Relaxed structures from a DFT study of interstitial H in amorphous In-Ga-Sn oxide (In:Ga:Sn = 1:1:1)

They can include metastable forms and reference structures, such as a clean host or a free molecule. Learned potentials proposed many of the starting structures, and made any amorphous part.

A periodic cell (Ga19HIn19O95Sn19, charge +1), relaxed in r2SCAN:
153
Lattice="12.5001 0 0 0 12.5001 0 0 0 12.5001" pbc="T T T"
Sn 12.09 10.088 0.031
O 7.82 0.34 0.092
Sn 4.01 12.49 0.141
O 2.058 3.972 0.244
Ga 9.948 4.01 0.196
O 2.378 6.62 0.485
Sn 2.439 8.704 0.534
In 5.306 6.664 0.57
O 10.858 2.531 0.718
Sn 4.099 3.237 0.771
O 10.12 5.664 0.851
Ga 11.622 7.08 0.968
O 3.325 10.767 0.951
Sn 7.571 2.105 1.147
O 0.396 8.591 1.057
Sn 7.094 11.103 1.058
O 0.335 0.642 1.276
O 3.166 1.419 1.422
O 10.102 8.154 1.443
O 5.559 12.403 1.453
O 5.802 2.674 1.741
O 7.115 6.428 1.849
Ga 8.933 6.731 1.801
O 11.215 10.709 1.765
Ga 1.515 1.86 2.01
In 1.647 5.065 2.038
O 5.938 9.839 2.151
H 9.809 2.746 2.309
O 8.647 11.048 2.343
O 9.043 3.358 2.374
O 12.455 6.22 2.364
O 3.394 3.946 2.526
O 4.574 6.551 2.515
O 2.854 8.8 2.512
O 0.497 3.283 2.607
Ga 4.132 10.189 2.593
Ga 11.908 12.181 2.563
Ga 9.983 9.579 2.776
O 7.645 1.153 2.91
In 5.539 0.779 3.309
O 10.674 0.827 3.261
O 9.411 6.053 3.483
Sn 6.113 6.003 3.632
O 8.586 8.661 3.593
O 0.731 11.401 3.692
O 3.939 11.764 3.687
O 11.413 8.694 3.813
O 1.74 1.478 3.909
Sn 8.874 12.415 3.9
Ga 12.197 6.991 3.975
In 3.227 7.293 4.029
In 6.799 9.534 4.07
In 11.944 2.42 4.178
O 6.91 4.232 4.194
Sn 8.942 4.291 4.274
O 2.026 5.417 4.254
O 4.686 9.178 4.318
In 2.923 3.357 4.463
O 6.858 11.654 4.472
O 4.628 2.016 4.581
O 9.973 10.892 4.648
O 1.267 7.9 4.665
Sn 0.423 9.681 4.691
Sn 2.339 12.266 4.702
O 6.823 7.371 4.98
O 10.168 3.014 5.131
O 4.625 6.01 5.094
In 8.986 7.325 5.168
O 11.765 5.879 5.313
O 0.92 3.345 5.648
O 2.312 10.365 5.604
O 8.643 0.757 5.734
Ga 0.883 5.24 5.76
O 11.831 1.1 5.858
In 5.669 3.225 5.919
Ga 4.113 9.821 5.917
O 8.973 5.4 5.953
O 12.133 10.401 6.347
O 3.66 3.633 6.376
O 10.148 8.405 6.415
O 1.985 0.259 6.621
Sn 10.046 10.526 6.642
In 6.917 12.13 6.577
Sn 5.584 6.699 6.77
O 4.242 8.248 6.827
O 7.914 10.214 6.768
O 4.911 11.174 6.833
Sn 10.097 1.667 6.861
O 6.315 1.579 7.047
Sn 0.834 1.831 7.003
O 6.379 4.838 6.982
O 1.552 5.67 7.401
In 1.304 10.608 7.604
O 10.112 12.315 7.746
In 8.299 4.892 7.789
O 7.069 7.564 7.765
O 1.636 8.552 7.844
O 9.015 2.918 8.038
O 11.738 2.453 8.097
In 3.163 4.485 8.156
Ga 10.331 8.017 8.186
Ga 7.088 9.384 8.278
O 4.491 6.205 8.531
O 10.281 9.822 8.543
O 1.819 2.67 8.561
Ga 0.975 6.996 8.563
Ga 4.678 11.297 8.716
Ga 5.765 1.753 8.773
O 9.444 6.455 8.784
In 3.51 8.225 8.843
O 6.696 11.484 8.8
O 4.861 3.284 9.083
O 11.783 7.361 9.091
O 2.943 10.594 9.078
O 4.421 0.572 9.192
O 5.263 9.41 9.199
O 0.405 11.632 9.159
Ga 0.133 3.196 9.537
In 10.794 11.646 9.702
O 7.491 4.933 9.758
O 0.255 4.987 9.841
O 7.83 8.781 9.892
O 7.198 1.554 9.957
O 2.142 7.064 10.04
Ga 7.899 6.796 10.102
In 3.05 2.02 10.236
In 8.924 2.761 10.166
In 5.377 4.994 10.223
O 3.009 4.373 10.286
Ga 1.724 11.255 10.413
O 10.367 1.23 10.51
Sn 10.926 6.109 10.453
Sn 7.353 12.207 10.625
O 8.986 11.142 10.697
O 10.349 4.219 10.812
O 0.68 2.184 10.945
O 6.243 6.924 11.085
O 2.57 0.125 11.236
In 5.941 9.105 11.194
O 10.901 9.335 11.222
O 9.338 7.177 11.252
Ga 9.094 9.242 11.256
Sn 1.727 5.521 11.356
O 1.436 9.858 11.591
O 5.763 11.3 11.578
O 11.952 11.854 11.604
O 4.499 1.874 11.775
O 12.308 6.358 11.903
Sn 11.762 1.298 12.013
O 8.28 3.254 12.211
O 4.994 4.767 12.299
O 4.314 8.378 12.282
O 7.658 9.48 12.477

A periodic cell (Ga19HIn19O95Sn19, charge +1), relaxed in HSE06:
153
Lattice="12.5001 0 0 0 12.5001 0 0 0 12.5001" pbc="T T T"
Sn 12.092 10.089 0.036
O 7.796 0.333 0.093
Sn 4.014 12.488 0.14
O 2.054 3.99 0.228
Ga 9.943 4 0.172
O 2.348 6.623 0.467
Sn 2.436 8.689 0.537
In 5.311 6.651 0.575
O 10.874 2.538 0.694
Sn 4.092 3.233 0.755
O 10.111 5.645 0.85
Ga 11.622 7.074 0.959
O 0.392 8.589 1.045
O 3.333 10.777 0.955
Sn 7.101 11.124 1.083
Sn 7.564 2.097 1.15
O 0.331 0.646 1.3
O 3.158 1.42 1.393
O 10.101 8.13 1.467
O 5.553 12.404 1.464
O 5.801 2.678 1.708
Ga 8.938 6.704 1.803
O 11.225 10.696 1.773
O 7.116 6.444 1.859
Ga 1.529 1.841 2.038
In 1.627 5.04 2.024
O 5.948 9.861 2.161
H 9.798 2.757 2.297
O 9.021 3.344 2.381
O 12.461 6.219 2.355
O 8.655 11.05 2.355
O 3.355 3.908 2.504
O 4.584 6.512 2.513
O 2.883 8.791 2.495
O 0.497 3.259 2.618
Ga 4.135 10.2 2.587
Ga 11.901 12.173 2.571
Ga 9.991 9.566 2.781
O 7.639 1.123 2.893
In 5.54 0.767 3.32
O 10.67 0.816 3.27
O 9.392 6.047 3.494
Sn 6.123 6.013 3.637
O 8.598 8.688 3.634
O 0.723 11.397 3.712
O 3.929 11.767 3.703
O 11.43 8.7 3.821
O 1.779 1.471 3.919
Sn 8.875 12.413 3.913
Ga 12.227 7.001 3.962
In 3.238 7.285 4.002
In 6.8 9.538 4.062
In 11.925 2.429 4.172
O 6.915 4.252 4.194
O 2.041 5.42 4.239
Sn 8.932 4.296 4.28
O 4.693 9.191 4.318
In 2.943 3.355 4.456
O 6.866 11.651 4.485
O 4.675 2.056 4.561
O 1.291 7.923 4.634
Sn 0.422 9.682 4.707
O 9.975 10.913 4.679
Sn 2.326 12.253 4.711
O 6.829 7.375 4.963
O 10.16 3.023 5.12
O 4.635 6.045 5.089
In 8.977 7.32 5.177
O 11.803 5.901 5.306
O 0.933 3.346 5.631
O 2.308 10.37 5.623
O 8.646 0.768 5.737
O 11.827 1.132 5.847
Ga 0.906 5.239 5.75
In 5.676 3.232 5.937
Ga 4.11 9.82 5.917
O 8.974 5.397 5.96
O 3.671 3.652 6.362
O 10.113 8.414 6.426
O 12.133 10.38 6.357
O 1.963 0.27 6.607
In 6.914 12.135 6.58
Sn 10.042 10.53 6.658
Sn 5.583 6.71 6.766
O 4.242 8.253 6.831
O 7.93 10.264 6.817
O 4.922 11.16 6.84
Sn 10.103 1.666 6.857
Sn 0.837 1.847 6.979
O 6.395 4.858 6.96
O 6.314 1.578 7.053
O 1.553 5.649 7.405
In 1.287 10.581 7.622
O 7.045 7.617 7.726
O 10.143 12.322 7.741
In 8.302 4.894 7.799
O 1.638 8.537 7.857
O 9.038 2.922 8.044
O 11.759 2.449 8.088
In 3.173 4.478 8.153
Ga 10.323 8.017 8.189
Ga 7.067 9.407 8.292
O 1.832 2.653 8.545
O 4.493 6.2 8.521
O 10.303 9.821 8.547
Ga 0.975 6.979 8.561
Ga 4.664 11.3 8.717
Ga 5.771 1.756 8.782
O 9.427 6.466 8.786
In 3.511 8.207 8.831
O 6.662 11.47 8.823
O 4.88 3.295 9.079
O 11.774 7.32 9.068
O 2.932 10.602 9.063
O 4.419 0.583 9.18
O 5.233 9.402 9.231
O 0.397 11.581 9.184
Ga 0.167 3.18 9.524
O 7.456 4.982 9.739
In 10.799 11.65 9.709
O 7.219 1.528 9.945
O 0.247 4.962 9.865
O 7.813 8.779 9.894
O 2.145 7.045 10.029
Ga 7.895 6.806 10.127
In 3.052 2.005 10.228
In 8.961 2.705 10.162
In 5.369 5.004 10.22
O 2.999 4.364 10.269
Sn 10.914 6.106 10.447
Ga 1.736 11.239 10.419
O 10.411 1.224 10.513
Sn 7.319 12.191 10.637
O 8.969 11.164 10.658
O 10.303 4.237 10.795
O 0.695 2.164 10.935
O 6.24 6.94 11.115
O 2.593 0.107 11.224
O 9.348 7.191 11.243
In 5.917 9.113 11.214
Ga 9.078 9.274 11.235
O 10.88 9.365 11.246
Sn 1.722 5.516 11.345
O 1.443 9.86 11.614
O 5.725 11.319 11.577
O 11.948 11.857 11.63
O 4.482 1.873 11.77
O 12.289 6.359 11.888
Sn 11.79 1.297 12.021
O 8.295 3.204 12.203
O 4.972 4.771 12.287
O 4.316 8.371 12.318
O 7.641 9.542 12.452

A periodic cell (Ga19HIn19O95Sn19, charge +1), relaxed in r2SCAN:
153
Lattice="12.5001 0 0 0 12.5001 0 0 0 12.5001" pbc="T T T"
Sn 4.01 12.456 0.005
O 7.809 0.337 0.084
O 2.078 3.949 0.168
O 2.398 6.615 0.431
In 5.371 6.645 0.508
Sn 2.496 8.712 0.451
Sn 4.069 3.248 0.648
O 11.159 2.587 0.679
Ga 9.853 3.776 0.678
Ga 11.748 7.19 0.863
O 3.345 10.722 0.854
O 0.467 8.635 1.006
O 10.279 5.496 1.129
Sn 7.133 11.16 1.127
O 0.399 0.584 1.207
Sn 7.604 2.099 1.209
O 3.234 1.379 1.414
O 10.204 8.111 1.409
O 5.504 12.334 1.366
O 5.77 2.636 1.635
O 11.269 10.679 1.705
O 7.169 6.413 1.827
H 10.823 5.352 1.932
Ga 1.552 1.827 1.968
In 1.669 5.063 1.962
Ga 8.925 6.922 1.987
O 5.985 9.796 2.086
O 8.894 3.337 2.294
O 12.449 6.227 2.303
O 8.725 10.989 2.313
O 3.415 3.928 2.448
O 4.605 6.525 2.43
O 2.911 8.789 2.424
Ga 4.169 10.196 2.527
Ga 11.947 12.154 2.512
O 0.556 3.274 2.572
Ga 10.069 9.571 2.767
O 7.501 0.954 2.862
In 5.284 0.979 3.051
O 10.675 0.731 3.231
O 8.667 8.485 3.422
O 9.482 5.965 3.491
Sn 6.107 5.96 3.584
O 0.777 11.4 3.648
O 3.959 11.771 3.607
O 11.468 8.695 3.793
O 1.739 1.461 3.855
Ga 12.288 7.006 3.935
In 3.258 7.313 3.938
Sn 8.854 12.339 3.903
In 6.849 9.39 3.993
In 11.917 2.377 4.079
O 6.827 4.167 4.145
Sn 8.86 4.19 4.182
O 2.01 5.454 4.16
O 4.701 9.167 4.253
In 2.876 3.383 4.397
O 7.031 11.394 4.543
O 4.52 1.975 4.59
O 1.331 7.934 4.601
O 9.965 10.795 4.636
Sn 0.473 9.703 4.663
Sn 2.387 12.283 4.676
O 6.893 7.339 4.886
O 10.161 2.99 5.032
O 4.63 6.077 5.021
In 9.064 7.224 5.188
O 11.804 5.958 5.302
O 0.913 3.369 5.575
O 2.366 10.371 5.556
O 8.626 0.768 5.679
Ga 0.907 5.253 5.726
O 11.848 1.13 5.802
In 5.62 3.177 5.942
O 8.969 5.289 5.894
Ga 4.178 9.834 5.861
O 3.66 3.79 6.255
O 12.167 10.382 6.32
O 10.109 8.385 6.468
O 1.958 0.252 6.575
Sn 10.083 10.495 6.644
In 6.936 12.094 6.568
Sn 5.578 6.657 6.726
Sn 10.091 1.711 6.774
O 4.356 8.293 6.813
O 4.905 11.21 6.791
O 6.402 4.834 6.885
O 6.285 1.54 7.013
Sn 0.837 1.876 6.972
O 7.984 10.226 6.969
O 1.615 5.735 7.332
In 1.369 10.64 7.539
O 7.183 7.418 7.616
O 10.151 12.338 7.631
In 8.292 4.925 7.764
O 1.7 8.591 7.808
O 11.717 2.467 8.024
O 8.971 2.903 7.967
In 3.151 4.461 8.116
Ga 7.189 9.139 8.248
Ga 10.364 8.035 8.257
O 1.904 2.686 8.425
O 4.527 6.232 8.5
Ga 1.031 7.032 8.522
O 10.441 9.86 8.567
Ga 5.719 1.739 8.746
Ga 4.718 11.383 8.678
O 9.495 6.446 8.81
In 3.586 8.252 8.803
O 6.594 11.793 8.783
O 4.958 3.372 8.865
O 4.272 0.648 9.12
O 11.843 7.357 9.101
O 5.465 9.395 9.125
O 3.064 10.535 9.082
O 0.49 11.665 9.1
Ga 12.216 3.258 9.621
In 10.849 11.823 9.552
O 7.551 4.854 9.767
O 0.399 4.992 9.769
O 8.058 8.63 9.864
O 7.111 1.697 10.031
O 2.205 7.096 10.002
In 8.899 2.822 10.126
In 5.406 4.962 10.145
In 2.864 1.995 10.171
O 3.119 4.372 10.254
Ga 8.064 6.651 10.295
Ga 1.786 11.202 10.337
O 10.425 1.283 10.45
O 10.614 4.011 10.388
Sn 11.03 5.983 10.392
O 8.957 11.319 10.473
Sn 7.262 12.323 10.619
O 0.664 2.173 10.785
O 6.348 6.94 11.087
Ga 9.083 9.579 11.1
O 2.466 0.104 11.238
In 5.961 9.134 11.153
Sn 1.796 5.514 11.275
O 10.795 9.146 11.352
O 5.614 11.373 11.408
O 9.46 6.615 11.458
O 1.42 9.816 11.492
O 11.854 11.815 11.52
O 4.393 1.88 11.664
O 12.354 6.27 11.899
Sn 11.831 1.269 11.952
O 8.402 3.18 12.21
O 5.067 4.75 12.239
O 4.345 8.34 12.175
O 7.654 9.689 12.329
Sn 12.095 10.082 12.444

A periodic cell (Ga19HIn19O95Sn19, charge +1), relaxed in HSE06:
153
Lattice="12.5001 0 0 0 12.5001 0 0 0 12.5001" pbc="T T T"
O 7.776 0.338 0.076
O 2.079 3.968 0.149
O 2.369 6.62 0.418
In 5.389 6.634 0.514
Sn 2.495 8.706 0.457
Sn 4.053 3.254 0.62
O 11.159 2.572 0.659
Ga 9.846 3.745 0.72
Ga 11.758 7.186 0.851
O 3.344 10.72 0.851
O 0.465 8.633 0.99
O 10.266 5.467 1.15
O 0.399 0.586 1.224
Sn 7.594 2.083 1.213
Sn 7.157 11.211 1.19
O 5.483 12.324 1.342
O 3.24 1.368 1.405
O 10.216 8.086 1.422
O 5.763 2.632 1.597
O 11.29 10.665 1.71
O 7.176 6.432 1.846
In 1.651 5.039 1.949
H 10.839 5.353 1.932
Ga 1.568 1.806 1.995
Ga 8.937 6.909 2.006
O 6.009 9.838 2.113
O 8.874 3.299 2.319
O 12.449 6.214 2.291
O 8.761 10.984 2.328
O 3.375 3.887 2.422
O 4.622 6.488 2.43
O 2.945 8.781 2.41
Ga 4.178 10.21 2.521
Ga 11.943 12.147 2.516
O 0.551 3.247 2.58
O 7.477 0.862 2.808
Ga 10.087 9.552 2.766
In 5.212 1.006 2.991
O 10.674 0.717 3.244
O 8.684 8.483 3.433
O 9.477 5.955 3.509
Sn 6.124 5.976 3.595
O 3.939 11.783 3.61
O 0.763 11.391 3.671
O 11.485 8.693 3.796
O 1.778 1.452 3.866
Ga 12.318 7.009 3.918
In 3.275 7.312 3.914
Sn 8.859 12.324 3.925
In 6.859 9.381 3.997
In 11.902 2.38 4.076
O 6.843 4.195 4.145
O 2.027 5.457 4.143
Sn 8.859 4.196 4.199
O 4.708 9.18 4.255
In 2.897 3.389 4.395
O 4.57 2.035 4.552
O 1.352 7.952 4.564
O 7.079 11.355 4.582
Sn 0.468 9.696 4.68
O 9.976 10.802 4.67
Sn 2.365 12.263 4.683
O 6.91 7.349 4.876
O 10.157 2.996 5.029
O 4.649 6.117 5.022
In 9.064 7.219 5.2
O 11.844 5.971 5.29
O 0.935 3.372 5.563
O 2.362 10.371 5.571
O 8.631 0.777 5.679
Ga 0.934 5.254 5.717
O 11.848 1.161 5.794
O 8.975 5.29 5.908
Ga 4.181 9.834 5.865
In 5.626 3.182 5.957
O 3.676 3.812 6.245
O 12.168 10.353 6.334
O 10.083 8.388 6.483
O 1.931 0.253 6.563
In 6.931 12.092 6.58
Sn 5.577 6.66 6.737
Sn 10.077 10.492 6.664
Sn 10.098 1.709 6.773
O 4.368 8.298 6.821
O 4.907 11.203 6.799
O 6.42 4.847 6.868
O 6.281 1.54 7.012
Sn 0.843 1.891 6.953
O 7.996 10.257 7.03
O 1.617 5.722 7.337
In 1.357 10.623 7.548
O 7.168 7.444 7.6
O 10.182 12.34 7.621
In 8.297 4.918 7.777
O 1.706 8.582 7.814
O 11.734 2.46 8.013
O 8.988 2.898 7.974
In 3.158 4.45 8.113
Ga 10.357 8.034 8.266
Ga 7.178 9.143 8.27
O 1.921 2.674 8.404
O 4.531 6.232 8.496
Ga 1.032 7.024 8.52
O 10.448 9.858 8.575
Ga 5.719 1.743 8.747
Ga 4.702 11.402 8.686
O 9.484 6.451 8.813
In 3.589 8.248 8.791
O 6.565 11.814 8.787
O 4.978 3.388 8.85
O 4.254 0.674 9.098
O 11.836 7.326 9.086
O 3.058 10.536 9.074
O 0.48 11.622 9.113
O 5.458 9.383 9.153
In 10.85 11.833 9.55
Ga 12.204 3.249 9.617
O 7.528 4.885 9.762
O 0.396 4.978 9.783
O 8.062 8.636 9.875
O 7.118 1.687 10.03
O 2.209 7.091 9.992
In 8.914 2.787 10.135
In 5.402 4.965 10.137
In 2.844 1.982 10.157
O 3.117 4.379 10.24
O 10.601 4.009 10.34
Ga 8.066 6.661 10.313
Ga 1.787 11.183 10.338
O 10.459 1.286 10.447
Sn 11.026 5.967 10.383
O 8.936 11.361 10.438
Sn 7.22 12.315 10.627
O 0.663 2.169 10.776
O 6.361 6.97 11.123
Ga 9.057 9.636 11.084
O 2.459 0.094 11.225
In 5.928 9.155 11.179
Sn 1.795 5.518 11.261
O 5.525 11.412 11.333
O 10.753 9.179 11.388
O 9.474 6.587 11.452
O 1.419 9.817 11.509
O 11.844 11.816 11.535
O 4.349 1.886 11.656
O 12.342 6.263 11.887
Sn 11.852 1.263 11.952
O 8.417 3.147 12.225
O 5.052 4.757 12.226
O 4.35 8.334 12.216
O 7.608 9.81 12.294
Sn 12.091 10.081 12.443
Sn 3.998 12.446 12.482

A periodic cell (Ga19HIn19O95Sn19, charge -1), relaxed in r2SCAN:
153
Lattice="12.5001 0 0 0 12.5001 0 0 0 12.5001" pbc="T T T"
Sn 12.129 10.008 0.039
O 7.69 9.349 0.07
Sn 4.05 12.463 0.118
O 7.916 0.38 0.16
O 2.103 3.865 0.19
O 11.675 3.369 0.388
O 2.347 6.527 0.48
Sn 2.466 8.615 0.516
In 5.394 6.624 0.554
Sn 4.132 3.213 0.733
O 10.021 5.788 0.709
Ga 10.053 3.986 0.77
Ga 11.608 7.049 0.926
O 3.386 10.727 0.922
Sn 7.133 11.095 0.999
O 0.421 8.528 1.104
Sn 7.715 2.139 1.249
O 0.467 0.624 1.414
O 10.138 8.223 1.361
O 5.594 12.377 1.445
O 3.296 1.347 1.499
O 5.86 2.645 1.671
Ga 8.922 6.857 1.8
O 11.261 10.695 1.762
O 7.124 6.476 1.876
In 1.564 4.932 1.979
O 5.975 9.835 2.136
Ga 1.672 1.801 2.163
O 9.13 3.36 2.311
O 12.391 6.12 2.318
O 8.661 11.051 2.339
O 3.329 3.827 2.493
O 4.592 6.435 2.49
O 2.917 8.758 2.478
Ga 4.175 10.177 2.575
Ga 11.959 12.134 2.607
O 0.573 3.18 2.756
Ga 10.001 9.596 2.75
O 7.639 1.201 3.027
In 5.488 0.852 3.233
O 10.701 0.75 3.296
O 9.5 6.019 3.388
O 8.595 8.579 3.455
Sn 6.134 6.021 3.674
O 0.757 11.343 3.742
O 3.964 11.737 3.701
O 11.406 8.638 3.793
Ga 12.212 6.93 3.922
Sn 8.86 12.387 3.925
O 1.844 1.418 4.023
In 3.219 7.232 3.954
In 6.84 9.512 4.044
O 6.919 4.236 4.148
In 11.887 2.365 4.245
Sn 8.958 4.231 4.158
O 2.005 5.373 4.213
O 4.722 9.158 4.31
In 2.92 3.331 4.48
O 6.893 11.593 4.498
O 4.676 2.037 4.611
O 1.273 7.855 4.598
O 9.943 10.816 4.638
Sn 0.408 9.617 4.713
Sn 2.376 12.185 4.773
O 6.891 7.395 5.025
O 10.099 2.942 5.145
O 4.635 6.118 5.099
In 9.069 7.275 5.06
O 11.786 5.86 5.296
O 2.338 10.276 5.613
O 0.892 3.29 5.712
O 8.663 0.646 5.803
Ga 0.888 5.183 5.753
O 9.034 5.36 5.837
O 11.808 1.062 5.934
Ga 4.163 9.807 5.909
In 5.667 3.202 6.036
O 3.694 3.789 6.302
O 10.146 8.381 6.349
O 12.127 10.33 6.366
Sn 10.028 10.489 6.645
In 6.888 12.111 6.603
O 1.916 0.159 6.665
Sn 5.57 6.715 6.822
O 7.89 10.174 6.798
Sn 10.069 1.594 6.946
O 6.46 4.911 6.868
O 4.308 8.305 6.902
O 4.883 11.182 6.872
O 6.236 1.518 7.123
Sn 0.801 1.785 7.115
O 1.556 5.642 7.383
In 1.341 10.574 7.608
In 8.367 4.836 7.67
O 1.622 8.502 7.848
O 10.137 12.208 7.806
O 8.88 2.841 7.995
O 6.995 7.554 7.965
Ga 10.34 7.921 8.099
O 11.672 2.378 8.181
In 3.115 4.402 8.162
Ga 7.063 9.459 8.341
O 1.988 2.566 8.471
O 4.439 6.212 8.515
O 10.241 9.698 8.525
Ga 0.987 6.935 8.575
O 9.372 6.435 8.653
Ga 5.59 1.738 8.843
O 4.988 3.432 8.822
Ga 4.611 11.312 8.768
O 6.746 11.563 8.832
In 3.491 8.256 8.888
O 11.753 7.22 9.021
O 2.885 10.56 9.146
O 0.359 11.59 9.091
O 4.261 0.556 9.226
O 5.249 9.487 9.248
O 7.483 4.892 9.691
In 10.836 11.375 9.749
Ga 12.079 3.251 9.782
O 0.348 4.923 9.861
Ga 7.809 6.863 9.867
O 7.797 8.862 9.938
O 2.151 7.021 10.05
O 6.893 1.683 10.154
In 8.56 3.027 10.173
O 10.417 4.098 10.246
In 5.324 4.997 10.179
O 9.468 1.019 10.26
In 2.708 1.959 10.347
O 3.091 4.326 10.296
Sn 10.879 6.051 10.456
Ga 1.538 11.245 10.509
Sn 7.57 12.351 10.594
O 0.521 2.037 10.804
O 9.046 11.043 10.849
O 6.23 6.905 10.996
O 9.275 7.142 11.087
H 9.777 0.968 11.191
In 5.975 9.124 11.228
O 10.93 9.275 11.204
O 2.508 0.045 11.324
Sn 1.73 5.443 11.327
Ga 9.104 9.142 11.317
O 12.208 11.73 11.534
O 1.478 9.699 11.572
O 5.949 11.313 11.601
O 4.358 1.869 11.713
O 12.289 6.391 11.842
Sn 11.764 1.397 12.334
O 8.586 3.21 12.301
O 5.077 4.73 12.286
O 4.353 8.31 12.289

A periodic cell (Ga19HIn19O95Sn19, charge -1), relaxed in HSE06:
153
Lattice="12.5001 0 0 0 12.5001 0 0 0 12.5001" pbc="T T T"
Sn 12.141 9.986 0.045
O 7.695 9.382 0.059
Sn 4.042 12.457 0.115
O 7.908 0.375 0.167
O 2.099 3.896 0.168
O 11.665 3.383 0.438
O 2.339 6.532 0.455
Sn 2.482 8.596 0.515
In 5.406 6.609 0.554
Sn 4.101 3.228 0.697
O 10.008 5.786 0.728
Ga 10.034 3.986 0.784
Ga 11.603 7.041 0.921
O 3.395 10.733 0.924
Sn 7.135 11.113 1.01
O 0.431 8.517 1.099
Sn 7.718 2.124 1.259
O 0.458 0.646 1.438
O 10.149 8.214 1.375
O 5.579 12.381 1.433
O 3.306 1.341 1.503
O 5.848 2.645 1.617
Ga 8.924 6.862 1.817
O 11.28 10.686 1.762
O 7.119 6.517 1.882
In 1.519 4.898 1.958
O 5.985 9.862 2.136
Ga 1.685 1.79 2.195
O 9.104 3.345 2.319
O 12.4 6.128 2.315
O 8.669 11.05 2.342
O 3.276 3.783 2.464
O 4.601 6.392 2.486
O 2.957 8.75 2.456
Ga 4.186 10.201 2.575
Ga 11.946 12.138 2.605
Ga 10.012 9.595 2.749
O 0.569 3.16 2.787
O 7.588 1.15 3.011
In 5.39 0.981 3.129
O 10.679 0.731 3.311
O 9.485 6.011 3.396
O 8.616 8.576 3.459
Sn 6.142 6.033 3.675
O 3.962 11.769 3.7
O 11.429 8.657 3.796
O 0.753 11.357 3.757
Ga 12.25 6.957 3.911
In 3.229 7.227 3.921
Sn 8.83 12.365 3.949
O 1.899 1.428 4.04
In 6.849 9.492 4.017
O 6.926 4.265 4.115
In 11.843 2.367 4.235
Sn 8.938 4.238 4.158
O 2.007 5.382 4.2
O 4.73 9.182 4.303
In 2.921 3.359 4.477
O 4.696 2.112 4.599
O 1.303 7.894 4.56
O 6.968 11.51 4.564
Sn 0.414 9.634 4.715
O 9.945 10.825 4.671
Sn 2.374 12.186 4.776
O 6.898 7.401 5.004
O 10.082 2.959 5.132
O 4.641 6.155 5.09
In 9.069 7.269 5.059
O 11.816 5.911 5.295
O 2.35 10.296 5.62
O 0.882 3.3 5.701
Ga 0.894 5.188 5.747
O 8.662 0.66 5.816
O 9.027 5.362 5.836
O 11.795 1.1 5.931
Ga 4.178 9.814 5.906
In 5.62 3.188 6.119
O 3.664 3.812 6.307
O 10.112 8.382 6.357
O 12.14 10.312 6.369
O 1.888 0.176 6.649
In 6.899 12.099 6.624
Sn 10.037 10.483 6.663
O 6.462 4.914 6.835
Sn 5.561 6.711 6.82
O 4.331 8.319 6.906
O 7.923 10.202 6.9
O 4.899 11.174 6.884
Sn 10.068 1.585 6.958
O 6.223 1.498 7.144
Sn 0.797 1.81 7.093
O 1.547 5.635 7.384
In 1.349 10.571 7.607
In 8.359 4.833 7.661
O 1.631 8.503 7.838
O 10.17 12.203 7.806
O 8.901 2.852 7.997
O 6.979 7.543 7.953
Ga 10.331 7.905 8.096
O 11.684 2.37 8.184
In 3.098 4.403 8.172
Ga 7.048 9.422 8.355
O 1.98 2.561 8.465
O 4.437 6.21 8.499
O 10.3 9.682 8.524
O 9.352 6.429 8.645
Ga 0.989 6.944 8.559
O 4.999 3.434 8.791
Ga 4.622 11.318 8.775
Ga 5.587 1.728 8.868
In 3.495 8.264 8.87
O 6.702 11.603 8.869
O 11.745 7.171 8.994
O 2.9 10.545 9.133
O 0.373 11.551 9.096
O 4.236 0.565 9.221
O 5.257 9.477 9.268
O 7.478 4.878 9.684
Ga 12.087 3.244 9.783
In 10.86 11.344 9.755
O 0.356 4.911 9.877
Ga 7.821 6.841 9.885
O 7.798 8.835 9.944
O 2.155 7.023 10.025
O 6.884 1.688 10.177
In 8.559 3.028 10.181
In 5.319 4.998 10.161
O 9.429 1.029 10.258
In 2.679 1.91 10.326
O 10.425 4.095 10.252
O 3.105 4.346 10.286
Sn 10.891 6.038 10.451
Ga 1.533 11.209 10.524
Sn 7.568 12.356 10.603
O 0.526 2.048 10.825
O 9.044 11.045 10.802
O 6.238 6.891 11.001
O 9.3 7.127 11.074
H 9.79 0.97 11.164
In 5.983 9.123 11.242
O 10.92 9.271 11.232
O 2.526 0.008 11.309
Sn 1.74 5.457 11.307
Ga 9.1 9.153 11.308
O 12.246 11.673 11.525
O 1.503 9.662 11.583
O 5.958 11.312 11.613
O 4.3 1.869 11.708
O 12.28 6.386 11.836
O 8.579 3.196 12.314
O 5.063 4.731 12.271
O 4.379 8.301 12.312
Sn 11.74 1.429 12.355
